Sb on Si's site at the Frank partial of interstitial type in Si [Fd-3m] (Burgers vector 1/3⟨111⟩, line along ⟨110⟩, fault plane (111), core structure: 5/7 ring, with every atom fourfold, one defect per 15.4 Å of line) was studied in DFT-r2SCAN, where its nearest-neighbor distance of Sb at the dislocation core, charge state +1 equals 2.59 Å, its Löwdin atomic charge of Sb at the dislocation core (defect charge state +1) equals 0.27 e, its distance from the dislocation core center to the most stable site, q = +1 equals 3.6 Å and its ΔV/V (Voronoi) of its most favorable site in the clean core (q = +1) equals 10.2 %. Within DFT-r2SCAN, Sb substituting for Te at an undissociated screw dislocation in CdTe [F-43m, #216] (Burgers vector 1/2⟨110⟩, line along ⟨110⟩, core structure: shuffle set, in the middle of a six-membered ring, one defect per 18.5 Å of line) is found to have a d_min(Sb–X) in bulk, X = any neighboring atom, charge state -1 of 2.73 Å and a Löwdin atomic charge on Sb in the bulk (q = -1) of -1.31 e. Substitutional Sb on the Ge site at the Lomer dislocation core in Ge [Fd-3m, #227] (Burgers vector 1/2⟨110⟩, line along ⟨110⟩, glide plane (001), core structure: 5/7 ring, one defect per 16.1 Å of line) was studied in DFT-r2SCAN (remark: the crystal between the cell's cores is strongly sheared), where its d_min(Sb–X) in bulk, X = any neighboring atom, charge state +1 equals 2.63 Å and its Löwdin atomic charge on Sb in the bulk (q = +1) equals 0.37 e. one excess Sb atom in hydrogenated a-SiN at 20 at.% H (charge 0, mean over cells' lowest sites) was studied in DFT-r2SCAN (remark: this method missed its lab check; the glass is a bond-switching model), where its NN distance around Sb equals 1.92 Å.